Computed values

Compound; Space group; Functional; Energy of formation [eV per atom]
Ag3Sb3O6(PO4)2; No. 14; r²SCAN; -1.55
Na2PuZrTe4; No. 10; r2SCAN+rVV10; -1.22
Sb2Se; No. 12; r2SCAN+rVV10; -0.09
Ca8N4Se; F-43m; r²SCAN; -1.06